the reaction ZrCp2Cl2* → ZrCp2Cl* + Cl* on Al-terminated D023-ZrAl3(110) | harmonic transition-state theory on optB88-vdW//rev-vdW-DF2 (remark: the same calculation in rev-vdW-DF2 missed its lab check on barriers; the barrier may be too low, as DFT didn't follow the whole path) | base-10 logarithm of the forward reaction rate constant in s⁻¹ at 200 °C: 7.3 | base-10 logarithm of the forward reaction rate constant in s⁻¹ at 300 °C: 8.1 | base-10 logarithm of the forward reaction rate constant in s⁻¹ at 400 °C: 8.6 | log10 k$_b$ (s⁻¹ per site, unit coverages) at 300 °C: 3.7 | log10 of the fraction of gas-phase collisions with the surface that lead to reaction at 300 °C: -0.4
one adsorbed Zn atom on the bare (100) surface of TiC, unreacted with the surface | PBEsol (remark: the same calculation in r2SCAN+rVV10 missed its lab check) | binding energy relative to the free atom (positive = bound): 0.38 eV
amorphous oxide of Ga and Zn in the atomic ratio 2:1, O atom (bonded to 2 Ga and 1 Zn; 2.64 Å from the defect) at an O vacancy (charge 0; the missing O was bonded to 2 Ga and 1 Zn; nearest metals Zn at 1.5 Å, Ga at 1.6 Å, Ga at 1.8 Å, Ga at 3.1 Å and Ga at 3.3 Å) | HSE06 on r²SCAN geometries (remark: such values missed their lab check; a learned potential made the glass) | ¹⁷O quadrupole coupling constant (C_Q): -5.89 MHz
gaseous ZrCl(NH2), name: amidochlorozirconium | binary-encounter-Bethe (BEB) theory on G0W0 levels//ωB97X-D3(BJ) (remark: not checked against measurements; a ground state's spin is unsure) | σ$_{ion}$ (total, electron impact, 50 eV): 12.3 Å² | σ$_{ion}$ (total, electron impact, 70 eV): 12.5 Å² | σ$_{ion}$ (total, electron impact, 100 eV): 11.8 Å² | σ$_{ion}$ (total, electron impact, 200 eV): 9.07 Å² | σ$_{ion}$ (total, electron impact, 500 eV): 5.20 Å² | σ$_{ion}$ (total, electron impact, 1000 eV): 3.12 Å²